First-principles data

At the r2SCAN+rVV10 level, Au3 Ba4 Ra2 Sb3 [Amm2, #38] shows a heat of formation of -0.98 eV atom⁻¹.

According to r2SCAN, Ba1 C2 [Cmce, #64] has a heat of formation of -0.09 eV atom⁻¹. When Ba1 C2 (I4/mmm) is measured, the formation enthalpy is -18 kcal/mol (298 K).

According to r2SCAN, Cu2 Mn3 Te4 [Pbcn, #60] has a heat of formation of -0.36 eV atom⁻¹.

According to r2SCAN, Ag1 Au1 Ge1 Sr1 [Pmmn, #59] has a heat of formation of -0.54 eV atom⁻¹.

At the r2SCAN level, Fe1 Ge1 Ru1 [Pnma, #62] shows a heat of formation of -0.10 eV atom⁻¹.

At the r2SCAN level, LiV4Co2B12 [Immm] shows a heat of formation of -0.60 eV atom⁻¹.

At the r2SCAN level, As4 Cu1 Ge1 In1 Sn1 [I-4, #82] shows a heat of formation of -0.16 eV atom⁻¹.

At the r2SCAN level, Ca3 Li1 O6 Os1 [R-3c, #167] shows a heat of formation of -2.52 eV atom⁻¹.

At the r2SCAN+rVV10 level, Al2 O5 Sn1 [C2/c, #15] shows a heat of formation of -2.79 eV atom⁻¹.

According to r2SCAN+rVV10, Bi2 Te5 V1 [P4/mmm, #123] has a heat of formation of -0.13 eV atom⁻¹.

At the r2SCAN+rVV10 level, ordered CuTe0.5S1.5 [P-1, #2] (no spin) shows a heat of formation of -0.14 eV atom⁻¹.

According to r2SCAN, Al2 Mn3 Si4 [Cmcm, #63] has a heat of formation of -0.26 eV atom⁻¹.

According to r2SCAN, Mg2ScN2H [P-3m1] has a heat of formation of -1.14 eV atom⁻¹.

According to r2SCAN, zinc blende MnSe [F-43m, #216] has a heat of formation of -0.94 eV atom⁻¹. Experiment gives MnSe (α, Fm-3m) a formation enthalpy of -177.9 kJ/mol (298 K).

According to r2SCAN+U, Cr1 Cu1 Ni2 O6 [P21/m, #11] has a heat of formation of -1.26 eV atom⁻¹.

At the r2SCAN+rVV10 level, La2BiS5 [Pbam] shows a heat of formation of -1.71 eV atom⁻¹.

At the r2SCAN level, Al2 Hf1 Si1 Ta2 Zr2 [Cmcm, #63] shows a heat of formation of -0.56 eV atom⁻¹.

According to r2SCAN, Be1 N2 Zn2 [P63/mmc, #194] has a heat of formation of -0.32 eV atom⁻¹.

At the r2SCAN level, CaNb6Ga [Pm-3] shows a heat of formation of 0.30 eV atom⁻¹.

According to r2SCAN+U, Al1 Cr2 Fe1 O6 [R3, #146] has a heat of formation of -2.44 eV atom⁻¹.

At the r2SCAN+rVV10 level, Co1 Mo3 P4 [Pmn21, #31] shows a heat of formation of -0.67 eV atom⁻¹.

According to r2SCAN, Ba2Bi2OSe4 [C2/m] has a heat of formation of -1.47 eV atom⁻¹.

At the r2SCAN+rVV10 level, Li12 Mo6 O25 [P1, #1] (no spin) shows a heat of formation of -2.26 eV atom⁻¹.

According to r2SCAN+U, F6 Fe1 Mo1 [Imma, #74] has a heat of formation of -2.69 eV atom⁻¹.